Simulation summary

At the one-shot HSE06 on r2SCAN+rVV10 orbitals and geometries level, a freestanding (0001)-oriented α-Al2O3 (corundum structure, R-3c) film 7 cation layers thick (p(2×2), bare surfaces, 1 Sc_Al per 78 Å² cell in the first subsurface cation layer, hkl on a = 4.8, b = 4.8, c = 13.0 Å) (remark: the same calculation in r2SCAN+rVV10 missed its lab check) shows a Sc dopant segregation energy from the center of the film (negative favors segregation) of -0.107 eV per Sc. According to LDA on r2SCAN+rVV10 geometries, an isolated slab with 6 metal-atom layers built from bulk ferroelectric Pca21 HfO2 in the (100) orientation (polar c axis, 1×2 surface cell (51 Å²), unpassivated, 2 Sc_Hf + 1 V_O per cell, Sc in the surface cation layer) (remark: the same calculation in r2SCAN+rVV10 missed its lab check; the doped film is only metastable with the dopants in the middle; includes a rearrangement of a face with the dopants in the middle) has a Sc dopant segregation energy from the center of the film (negative favors segregation) of -0.761 eV per Sc. At the r2SCAN+rVV10 level, a free-standing (110) film of 6 cation layers cut from rutile (P42/mnm) TiO2 (2×1 cell, bare, doped with 2 Sc for Ti and 1 O vacancy per 38 Å² cell, dopants in the second cation layer) (remark: this method missed its lab check) shows a Sc dopant segregation energy from the center of the film (negative favors segregation) of -0.227 eV per Sc. According to r2SCAN+rVV10, an unsupported w-AlN(10-10) film (P6_3mc, 6 cation layers) (p(3×2), clean surfaces, 1 Sc on Al sites per 92 Å², dopants one cation layer below the surface) (remark: this method missed its lab check) has a Sc dopant segregation energy from the center of the film (negative favors segregation) of -0.143 eV per Sc.